{"formula": "HfWS2Te2", "sg": "P-6m2", "xc": "rVV10", "lowest optical phonon frequency at Γ (imaginary shown as negative) [cm-1]": 21.34}
{"formula": "Au5Ag", "sg": "Cmmm", "case": "-0.5% [010] uniaxial strain", "xc": "DFT-PBEsol", "lowest optical phonon frequency at Γ (imaginary shown as negative) [cm-1]": 69.03}
{"formula": "Hg2ZnSSe2", "sg": "P3m1", "xc": "PET-MAD-S 1.6 (machine-learned potential)", "lowest optical phonon frequency at Γ (imaginary shown as negative) [cm-1]": 17.78}
{"formula": "CaLiBi", "sg": "I4/mmm", "xc": "DFT-PBEsol", "lowest optical phonon frequency at Γ (imaginary shown as negative) [cm-1]": 48.93}